Q: What does DFT (LDA) give for WTa2N3 (space group Cm) (remark: doubtful: it includes the strain energy of another functional's geometry)?
A: The formation energy is -1.22 eV per atom.

Task: estimate the HISS result for NbHf3C2Si2 (space group P3m1).
Answer: density of states within about 0.2 eV of the Fermi level 0.377 states/eV per atom

Task: estimate the PET-OMat-S (machine-learned potential) result for GdIr (space group P63/mmc).
Answer: volume 23.4 Å³ per atom

Task: estimate the PET-MAD-S 1.6 (machine-learned potential) result for Sn7Se5Te2 (space group R-3m) (on the lattice of Pb7Se5Te2).
Answer: lowest optical phonon at the zone centre (negative if imaginary) -72.49 cm⁻¹

Q: What does DFT-PBEsol give for CrCaOS (space group Cmc21)?
A: The bulk modulus is 76 GPa.

Task: estimate the rSCAN result for CuPtMg2 (space group Fm-3m) (remark: doubtful: it includes the strain energy of another functional's geometry).
Answer: formation energy -0.53 eV per atom

Q: What does DFT-PBEsol give for Sr2GeTe2F2 (space group P-4m2) (remark: without LO-TO splitting)?
A: The highest zone-center phonon frequency is 267 cm⁻¹.

Q: What does DFT-PBEsol give for La2SbSe (space group P4/mmm)?
A: The formation energy is -1.63 eV per atom.

Task: estimate the HSE12s result for Ga2PSb (space group C2/m) (remark: without LO-TO splitting).
Answer: highest zone-center phonon frequency 179 cm⁻¹

Task: estimate the PET-OMat-S (machine-learned potential) result for Y3LaMg2 (space group P4/mmm).
Answer: volume 30.1 Å³ per atom

Task: estimate the RS-DDH result for Sr2OPo (space group P4/nmm) (+4.5% shear strain between [001] and [110]).
Answer: computed band gap 2.93 eV

Task: estimate the DFT-r2SCAN result for Sn2Pd2Ba (space group C2/m).
Answer: formation energy -0.75 eV per atom

Task: estimate the DFT-r2SCAN result for Al3GaN3P (space group Amm2) (-1.5% uniaxial strain along [010], other dimensions held).
Answer: mean distance to the nearest neighbour 1.975 Å, shortest distance from P to its first shell of neighbours 2.164 Å and longest distance from P to its first shell of neighbours 2.206 Å

Q: What does r2SCAN+rVV10 give for Pt2SnHfSe8 (space group P2/m)?
A: The lattice constant a is 6.388 Å, the lattice constant b is 3.759 Å, the lattice constant c is 11.87 Å, the density is 7.686 g/cm³, the mean distance to the nearest neighbour is 2.557 Å and the β of the conventional cell is 90.00 °.

Q: What does DFT-r2SCAN give for NiAl (space group Pmmn) (remark: without LO-TO splitting)?
A: The highest zone-center phonon frequency is 399 cm⁻¹.

Q: What does HSE12 give for RbPCl6 (space group C2/m)?
A: The computed band gap is 3.71 eV.